Mo$_3$OsPt$_2$ in P2$_1$/m / r²SCAN / density 15.99 g/cm^3 / E$_{compound}$ − E$_{competing}$ phases -41 meV per atom / cohesion energy 6.32 eV atom⁻¹ / total DOS at the Fermi energy 0.47 per eV per atom
Pb$_7$SnTe$_8$ in Fm-3m / r2SCAN+rVV10 / density 7.93 g/cm^3 / E$_{compound}$ − E$_{competing}$ phases 2 meV per atom / cohesion energy 3.29 eV atom⁻¹
LaNd$_2$Ir$_6$ in Imma / r²SCAN / density 15.53 g/cm^3 / E$_{compound}$ − E$_{competing}$ phases 2 meV per atom / total DOS at the Fermi energy 0.36 per eV per atom
KInS$_2$ in R-3m / r²SCAN / density 3.78 g/cm^3 / cohesion energy 3.41 eV atom⁻¹
BiSbSiO$_5$ in P2$_1$ / r²SCAN / density 5.27 g/cm^3 / E$_{compound}$ − E$_{competing}$ phases 72 meV per atom / cohesion energy 4.91 eV atom⁻¹
ZrTaS$_4$ in P2/m / r2SCAN+D4 / density 5.21 g/cm^3 / E$_{compound}$ − E$_{competing}$ phases 43 meV per atom / total DOS at the Fermi energy 0.36 per eV per atom
KNaNi$_2$Rh$_2$AlSi$_3$ in P4/nmm / r2SCAN+rVV10 / density 4.53 g/cm^3 / E$_{compound}$ − E$_{competing}$ phases 129 meV per atom / cohesion energy 4.64 eV atom⁻¹ / total DOS at the Fermi energy 0.41 per eV per atom
Mg$_3$ZnSc$_8$Se$_{16}$ in P-4m2 / r2SCAN+rVV10 / density 4.29 g/cm^3 / E$_{compound}$ − E$_{competing}$ phases 5 meV per atom / cohesion energy 4.78 eV atom⁻¹
Na$_{18}$MnV$_5$Cl$_{36}$ in P2 / HSE / density 2.09 g/cm^3 / E$_{compound}$ − E$_{competing}$ phases 35 meV per atom
Ni$_9$Cu$_3$Ge$_4$P$_2$ in P-62m / r²SCAN / density 8.53 g/cm^3 / E$_{compound}$ − E$_{competing}$ phases 104 meV per atom / cohesion energy 4.42 eV atom⁻¹ / total DOS at the Fermi energy 0.34 per eV per atom
iridium in C2/m / r²SCAN / density 21.84 g/cm^3 / E$_{compound}$ − E$_{competing}$ phases 77 meV per atom / cohesion energy 7.05 eV atom⁻¹ / total DOS at the Fermi energy 0.90 per eV per atom; vs lab value: Ir (Fm-3m): density 22420 kg/m³ (at STP), cohesive energy 6.93 eV per atom (sublimation energy)
Fe2Al3Si3 in P21/c / r²SCAN / density 4.43 g/cm^3 / E$_{compound}$ − E$_{competing}$ phases 15 meV per atom / cohesion energy 4.48 eV atom⁻¹ / total DOS at the Fermi energy 0.24 per eV per atom
V$_4$AuC$_3$ in P6$_3$/mmc / r²SCAN / density 8.52 g/cm^3 / cohesion energy 6.13 eV atom⁻¹ / total DOS at the Fermi energy 0.561 per eV per atom
half-Heusler MgNiSb in F-43m / HSEsol / density 6.39 g/cm^3 / E$_{compound}$ − E$_{competing}$ phases -37 meV per atom
Nb3Se8I4 in P2/m / r2SCAN+rVV10 / density 5.16 g/cm^3 / E$_{compound}$ − E$_{competing}$ phases 40 meV per atom / cohesion energy 3.82 eV atom⁻¹
LiVP in P4/nmm / r²SCAN / density 3.31 g/cm^3 / E$_{compound}$ − E$_{competing}$ phases 78 meV per atom / cohesion energy 4.00 eV atom⁻¹ / total DOS at the Fermi energy 0.04 per eV per atom
sulphur trioxide in I-42d / r²SCAN / density 2.22 g/cm^3 / E$_{compound}$ − E$_{competing}$ phases 6 meV per atom / cohesion energy 3.98 eV atom⁻¹; vs lab value: SO3 (phase not stated): density 2.29 g/cm³ (298 K), cohesive energy 1480.8 kJ/mol, or 3.8369 eV per atom (298 K)
InGa2S4 in Imm2 / r2SCAN+rVV10 / density 3.91 g/cm^3 / E$_{compound}$ − E$_{competing}$ phases 38 meV per atom / cohesion energy 3.76 eV atom⁻¹
Li$_4$Fe$_4$V$_4$O$_{15}$(OH) in P1 / r2SCAN+U / density 3.74 g/cm^3
Mn$_2$InN in P6$_3$/mmc / r²SCAN / density 6.87 g/cm^3 / E$_{compound}$ − E$_{competing}$ phases 37 meV per atom / cohesion energy 3.76 eV atom⁻¹ / total DOS at the Fermi energy 0.27 per eV per atom
CsScReIr$_4$As$_2$ in P4/mmm / r²SCAN / density 11.70 g/cm^3 / E$_{compound}$ − E$_{competing}$ phases 198 meV per atom / cohesion energy 5.61 eV atom⁻¹ / total DOS at the Fermi energy 0.40 per eV per atom
Al$_3$RhO$_6$ in Pc / r²SCAN / density 5.13 g/cm^3 / E$_{compound}$ − E$_{competing}$ phases 50 meV per atom / cohesion energy 5.99 eV atom⁻¹
GaWO4F in No. 15 / r²SCAN / density 5.41 g/cm^3 / E$_{compound}$ − E$_{competing}$ phases 45 meV per atom / cohesion energy 5.62 eV atom⁻¹
alpha-manganese bismuth / r²SCAN / density 9.01 g/cm^3 / E$_{compound}$ − E$_{competing}$ phases -45 meV per atom / cohesion energy 2.80 eV atom⁻¹ / total DOS at the Fermi energy 0.37 per eV per atom; vs lab value: density 9040 kg/m³ (NiAs type)
SrGeN$_2$ in I-42d / GGA-PBEsol / density 5.52 g/cm^3
LiSc$_2$Te$_4$ in R-3m / r²SCAN / density 5.04 g/cm^3 / E$_{compound}$ − E$_{competing}$ phases 77 meV per atom / cohesion energy 3.90 eV atom⁻¹ / total DOS at the Fermi energy 0.35 per eV per atom
Sc$_6$Ni$_8$Zn$_{15}$ in Fm-3m / r²SCAN / density 6.84 g/cm^3 / E$_{compound}$ − E$_{competing}$ phases 26 meV per atom / cohesion energy 3.24 eV atom⁻¹ / total DOS at the Fermi energy 0.46 per eV per atom
NaLiHfZr3N6 in P3112 / r²SCAN / density 6.55 g/cm^3 / E$_{compound}$ − E$_{competing}$ phases 54 meV per atom / cohesion energy 6.19 eV atom⁻¹
Rb$_2$SnNb$_4$B$_8$O$_{24}$ in P1 / r²SCAN / density 3.47 g/cm^3 / cohesion energy 6.42 eV atom⁻¹
KNa2CuGe3Si in Pmn21 / r²SCAN / density 3.38 g/cm^3 / E$_{compound}$ − E$_{competing}$ phases 25 meV per atom / cohesion energy 3.07 eV atom⁻¹
hexagonal Laves phase YRu$_2$ / r²SCAN / density 9.14 g/cm^3 / E$_{compound}$ − E$_{competing}$ phases -123 meV per atom / cohesion energy 5.89 eV atom⁻¹
Ba$_5$V$_3$O$_{13}$ in P6$_3$/m / r2SCAN+U / density 4.62 g/cm^3 / E$_{compound}$ − E$_{competing}$ phases 46 meV per atom